monoclinic CaIn2F8 [C2/m, no. 12] by DFT-r2SCAN -> abs(C_Q) for In 168 MHz, highest nuclear quadrupole resonance frequency of indium 28.0 MHz
tetragonal Rb2NbSCl5 [I4mm, no. 107] by DFT-HSE06 -> computed E_g^dir 2.90 eV, computed E_g (with SOC) 2.87 eV